Simulation summary

According to PET-OMat-S (machine-learned potential), Sc4Te3 (R-3m) has a Hill-averaged shear modulus G<sub>H</sub> of 26.38 GPa, a VRH-averaged elastic modulus E of 68.79 GPa, a second-order elastic constant C<sub>11</sub> of 90.66 GPa, a second-order elastic constant C<sub>12</sub> of 29.92 GPa, a second-order elastic constant C<sub>13</sub> of 50.29 GPa and a second-order elastic constant C<sub>33</sub> of 85.86 GPa.
At the LDA level, orthorhombic Rh-Cu compound RhCu<sub>3</sub> (Cmmm) (+0.75% biaxial strain in the (001) plane) shows an electronic DOS in a window of about ±0.2 eV centered on the Fermi energy of 0.725 states/eV per atom and a mean Fermi velocity ⟨v<sub>F</sub>⟩ of 3.882 10⁵ m/s.
At the MACE-MPA-0 (machine-learned potential) level, Ag2CuSn (Pmn21) (+1.6% biaxial strain in the (100) plane, other dimensions held) shows an elastic strain energy of 4.019 meV per atom and a ⟨σ<sub>∥</sub>⟩ (tension positive) of 2.168 GPa.
At the PBE level, Ta2O5 (I4/mmm) shows a computed bandgap of 1.73 eV. Experimentally, Ta2O5 (phase not stated) has a band gap of 3.9 eV.
According to LAK, cubic Li-Pd-Al compound Li<sub>2</sub>PdAl (F-43m) (on the lattice of Li2AgAl) has an electronic DOS in a window of about ±0.2 eV centered on the Fermi energy of 0.382 states/eV per atom and a mean Fermi velocity ⟨v<sub>F</sub>⟩ of 8.590 10⁵ m/s.
At the PBEsol level, hexagonal Ba-Ag-Bi compound BaAgBi (P6<sub>3</sub>/mmc) shows a formation energy from the elements of -0.68 eV/atom.
At the r2SCAN level, trigonal Ge<sub>6</sub>O (P-31m) (remark: doubtful: the k-mesh, or the interpolation on it, may be too coarse) shows an electronic DOS in a window of about ±0.2 eV centered on the Fermi energy of 0.469 states/eV per atom.
According to HSE06, orthorhombic barium calcium titanium oxide (BaCaTi<sub>2</sub>O<sub>6</sub>) (Pmm2) has a computed minimum vertical band gap of 4.188 eV.